With PBEsol, we obtain for ScBiTe3 in P-1 a reciprocal of the direction-averaged inverse hole effective mass of 0.371 m_0.
Calculations on NaTaO2 in P63/mmc with mTASK yield a reciprocal of the direction-averaged inverse hole effective mass of 0.687 m_0.
With r2SCAN+D4, we obtain for CFN in Imm2 (remark: doubtful) a reciprocal of the direction-averaged inverse hole effective mass of 4.058 m_0.
Calculations on SrAg2Te2 in I4/mmm with LDA yield a reciprocal of the direction-averaged inverse hole effective mass of 0.427 m_0.